DFT results

HSE06 with spin-orbit coupling where it matters, at 300 K run on Ca3Be4P4F2 in I4/mmm, no. 139, carriers: holes finished: density-of-states mass of the holes in HSE06 = 2.50 mₑ